We ran r²SCAN+U on Cu2 O5 Ti1 [Cmcm, No. 63] and found that its formation enthalpy is -1.47 eV/atom.
We ran PBEsol on zinc-blende AlP [F-43m] and found that its formation enthalpy is -0.58 eV/atom. In the lab, it shows a formation enthalpy of -164.4 kJ/mol, or -0.8519 eV/atom (zincblende, 298.15 K).
We ran r²SCAN+rVV10 on F1 I3 N2 O2 Y2 Zr2 [C2/m, No. 12] and found that its formation enthalpy is -2.64 eV/atom.
When KCN [C2/m] is calculated with r²SCAN, the formation enthalpy is -0.32 eV/atom. In the lab, KCN (Fm-3m) shows a formation enthalpy of -113 kJ/mol (298 K).